Simulation summary

Calculations on Hf2CoNi3Si4 (C222) (-1.5% biaxial strain in the (001) plane) with PBE yield a magnetization M of 0.09 μ_B/atom. Calculations on ordered Sn0.2Ge0.1Si0.7 (R3m, No. 160) (+1.5% (0001) biaxial strain) with PET-OMAD-S (machine-learned potential) yield a strain energy per atom of 4.691 meV per atom and an average in-plane normal stress (+ tensile, − compressive) of 2.135 GPa. With rev-vdW-DF2, we obtain for CrAlC (R-3m, No. 166) an enthalpy of formation of 0.48 eV/atom. With SevenNet-0 (machine-learned potential), we obtain for Hf2Nb2CrN5 (R3m) (-1.5% biaxial strain in the (0001) plane) a volume of 10.9 Å³ per atom. With PBEsol, we obtain for ordered AlP0.75As0.25 (Amm2, No. 38) a volume of 21.1 Å³ per atom. Calculations on a freestanding sheet of Al2NCl with PBE yield an E_vac − E_CBM of 2.87 eV. With PBE, we obtain for Co3PtGeSi3 (R3, No. 146) (-0.75% (11-20) biaxial strain) a density of states within about 0.2 eV of the Fermi energy of 0.455 states/eV per atom, a strain energy per atom of 1.323 meV per atom and an average in-plane normal stress (+ tensile, − compressive) of -2.279 GPa. With r2SCAN, we obtain for Al3InN4 (Amm2) (Ima2 order) an enthalpy of formation of -1.19 eV/atom. Calculations on NbWO5 (I4mm, No. 107) with PET-OMat-S (machine-learned potential) yield a volume of 19.3 Å³ per atom. With LDA, we obtain for Co3Sn3Si (Cm, No. 8) (+2% (001) biaxial strain) a volume of 16.2 Å³ per atom. Calculations on WCoAs (P4/nmm, No. 129) with PET-OMat-S (machine-learned potential) yield an enthalpy of formation of 0.11 eV/atom. Calculations on InGaS3 (R3c, No. 161) (+1.5% (0001) biaxial strain) with SevenNet-l3i5+D3(BJ) (machine-learned potential) yield a strain energy per atom of 4.754 meV per atom and an average in-plane normal stress (+ tensile, − compressive) of 2.446 GPa. Calculations on Cd5ZnS6 (P3m1, No. 156) (-1% (0001) biaxial strain) with PBEsol (remark: without LO-TO splitting) yield a highest Γ-point phonon frequency of 325 1/cm. Calculations on ordered Mg0.5Zn0.5O (P-3m1, No. 164) (+1.2% [11-20] uniaxial strain) with r2SCAN+D3(BJ)-ATM yield a m_h* (harmonic average over directions) of 1.329 m_e, a strain energy per atom of 1.125 meV per atom and a longitudinal stress in uniaxial tension (+) or compression (−) of 3.146 GPa. Calculations on MnFeTe2 (P-3m1, No. 164) with CHGNet 0.3.0 (machine-learned potential) yield a volume of 19.7 Å³ per atom. With rev-vdW-DF2, we obtain for WMo3Te8 (P-6m2) a volume of 25.4 Å³ per atom.